{"compound": "monoclinic HfO₂", "system": "Bᵢ, N↑ − N↓ equivalent to 0 μB at q = -1 and 1 μB at q = -2", "method": "DD-r2SCAN", "remark": "a lower electronic state was found; one charge is never the lowest (negative U); the host also self-traps holes; such values missed their lab check", "vertical transition energy for radiative hole capture, initial charge state -2 [eV]": 3.98}